Simulation summary

1. TiMoReS6 [Cm]: r2SCAN+D3(BJ) lattice constant a 15.27 Å, lattice constant b 3.188 Å, lattice constant c 7.088 Å, density 5.384 g/cm³, mean distance to the nearest neighbour 2.385 Å, β of the conventional cell 111.0 °
2. monoclinic RbBe₂F₅ [C2], Cs at the Rb position, with 12.5% cesium: HSE06 lattice constant a 8.252 Å, lattice constant b 4.605 Å, lattice constant c 6.382 Å, mean distance from the doped site to its 6 nearest neighbours 3.047 Å, change in volume per atom 1.095 %